Q: What does HSEsol give for GaPSe2S2 [C2]?
A: The mean atomic volume is 23.9 A^3/atom.

Task: estimate the r²SCAN+rVV10 result for BiTh3Te2 [No. 123].
Answer: mean atomic volume 29.0 A^3/atom

Task: estimate the r²SCAN, with independent particles result for bct Sn [No. 139].
Answer: extinction coefficient κ of the film at a wavelength of 193 nm 1.99 and film refractive index at 193 nm 0.19

Task: estimate the r2SCAN result for Zr2SnC MAX phase(10-10) surface.
Answer: work function Φ 3.74 eV

Task: estimate the r²SCAN+U result for CaB2O4 [No. 14].
Answer: calculated band-gap energy 7.24 eV

Q: What does PBEsol with the coupling to phonons give for Ti6O [No. 163]?
A: The Sommerfeld coefficient is 15.27 mJ/(mol K²).

Q: What does r²SCAN with independent particles and HSE06's gap, at long wavelengths give for wollastonite-type CaGeO3?
A: The long-wavelength birefringence in the independent-particle approximation is 0.043 and the static refractive index in the independent-particle approximation is 1.68.

Q: What does r2SCAN give for HfTi2N3 [No. 164]?
A: The enthalpy of formation is -1.90 eV per atom.

Task: estimate the r²SCAN+U result for K4Fe(P3O9)2·4H2O [No. 2] (remark: the magnetic order is undecided).
Answer: magnetic moment per atom 0.10 μ_B/atom

Task: estimate the r2SCAN result for CaLaCrTiO6 [No. 7].
Answer: mean atomic volume 11.5 A^3/atom

Q: What does anisotropic Eliashberg theory in r²SCAN give for Nb3GaC2 [No. 194]?
A: The anisotropic Migdal–Eliashberg critical temperature T_c (r²SCAN, SOC-corrected where applicable) is 3.1 K.

Q: What does r2SCAN give for HfAu [P4/mmm]?
A: The bulk modulus B_0 is 156 GPa.

Q: What does r2SCAN give for Ba4ZnO [No. 71] (remark: the magnetic order is undecided)?
A: The largest atomic magnetic moment is 0.11 Bohr magnetons, the volume magnetization μ_0M is 0.02 T, the modulus of the electron spin polarization P(E_F) is 25 % and the E(lowest non-FM order) − E(FM) is 3 meV per magnetic atom.

Task: estimate the r²SCAN+D4, with independent particles result for Bi4GeSe4 [No. 164].
Answer: extinction coefficient κ of the film at a wavelength of 193 nm 1.37 and film refractive index at 193 nm 0.68

Task: estimate the r2SCAN result for orthorhombic PtSi [Pnma].
Answer: spin polarization P of the electric current (P < 0 for minority spin) 0.00 %, minimum directional plasma frequency 4.59 eV, maximum plasma frequency over all directions 5.00 eV, product of bulk resistivity and electron mean free path 17.1 10⁻¹⁶ Ω m², best-axis ρλ product 15.4 10⁻¹⁶ Ω m² and ρλ figure of merit along the least favorable axis 19.2 10⁻¹⁶ Ω m²

Q: What does r²SCAN+rVV10 give for the (010) surface of Ag2CdSiTeS3 [Cm]?
A: The surface energy per unit area is 0.55 J/m².